{"formula": "GaNi₂LaGe", "sg": "P4/nmm", "case": "no spin", "xc": "r²SCAN", "formation enthalpy [eV atom⁻¹]": -0.66}
{"formula": "RhSr₂", "sg": "Fm3̄m", "xc": "r²SCAN", "formation enthalpy [eV atom⁻¹]": -0.12}